Computed values

AlN(0001) with a 3:4 ratio of adsorbed F to top-layer Al, surface Al atom (bonded to 3 N, and to N of the adsorbate; 1.8 Å below the adsorbate-free surface's top heavy atom) beside intact adsorbed NH3, surface coverage 1.00 nm⁻² by HSE06 ΔSCF on r²SCAN+rVV10 geometries (remark: its lab check passed, but had no case like this; the slab has an unscreened polarization field; the slab's own field lowers the top's lines by roughly 0.55 eV against the substrate's; its calibration, in a metal, may not carry over; a bond of the surface opens) => Al 2p3/2 binding energy (referenced to the vacuum level of the adsorbate-free surface, calibrated to one measured line) 80.08 eV
hydroxylated α-Al$_{2}$O$_{3}$(0001) termination with 15.3 μ-OH/nm², surface Al atom (bonded to 5 O; 1.4 Å below the adsorbate-free surface's top heavy atom) beside intact adsorbed WOCl4, surface coverage 0.73 nm⁻² by HSE06 ΔSCF on r²SCAN+rVV10 geometries (remark: its lab check passed, but had no case like this; its calibration, in a metal, may not carry over; a bond of the surface opens) => Al 2p3/2 binding energy (referenced to the vacuum level of the adsorbate-free surface, calibrated to one measured line) 77.91 eV
bare Al(111), Al atom (in CH3Al; bonded to C, and to 3 Al of the surface) of the adsorbed product of the step AlMe2* → AlMe* + Me* (earlier: AlMe3 monomer dissociates at its bond to Me), coverage 0.91 per nm² by PBEsol ΔSCF on r²SCAN+rVV10 geometries (remark: its lab check passed, but had no case like this; the product may have lower forms) => binding energy of the Al 2p3/2 photoemission line (zero at the Fermi level, calibrated using one measured line) 72.54 eV, Al 2p3/2 BE shift from the substrate signal -0.10 eV